First-principles data

Formula  Space group  Case  Functional  Density of states within about 0.4 eV of the Fermi level [states/eV per atom]
Sr3Pt4Al4  I-42m, No. 121  point defect Zn(Al), 1 in 12  DFT (PBEsol)  0.456
Ba5Sr4Ca4  P-1, No. 2  point defect La(Sr), 1 in 8  optB88-vdW  1.513
Cu3Zn  C2/m  neutral Zn vacancy, 32-atom cell  DFT (PBEsol)  0.281
Sc3Cu3SiGe2  P31m, No. 157  point defect Pt(Cu), 1 in 9  r2SCAN+SOC  0.272
Heusler ScAg2In  -  -  r2SCAN+SOC  0.368
TiAgCu4  F-43m, No. 216  -  HSE06 hybrid DFT  0.432
Ca2RhIr3Sn4  P-4m2  -  DFT-LDA  0.508
Ba11Sr3  C2/m, No. 12  point defect La(Sr) (12-fold site), 1 in 6  DFT (PBEsol)  1.749
Rh  Fm-3m  V substituting for Rh, 6.25% V  r2SCAN meta-GGA  1.222
Hf3Zr3TiN8  R-3m, No. 166  point defect Zr(Hf)⁰, 30-atom cell  r2SCAN meta-GGA  0.234
GeSi8C  R3m  -  DFT (PBEsol)  0.091
Zr5Ge4  P63/mcm, No. 193  point defect Ti(Zr) (7-fold site), 1 in 20  vdW-DF3-opt2  0.546
La8SnSb3Te4  R-3m  neutral Te vacancy (site 1 of 2), 32-atom cell  DFT (PBEsol)  0.519
YB  R-3m, No. 166  point defect Y(i)⁰, 28-atom cell  DFT (PBEsol)  0.610
IrB  P-6m2  -  r2SCAN meta-GGA  0.325
GaAlSb2  C222  Te substituting for Sb, 6.25% Te  r2SCAN+SOC  0.353